compound  space group  functional  remark  mean high-frequency relative permittivity  lattice thermal conductivity at 300 K, averaged over x, y and z [W m⁻¹ K⁻¹]  lattice thermal conductivity perpendicular to the c axis at 300 K [W m⁻¹ K⁻¹]  lattice contribution to the c-axis thermal conductivity at 300 K [W m⁻¹ K⁻¹]  Tr(κL)/3 at 300 K with zero isotopic mass variance [W m⁻¹ K⁻¹]  n∞ (orientational average)
CdPb4STe4  R-3m  DFT-PBEsol  doubtful  25.69  0.975  0.925  1.074  0.976  5.068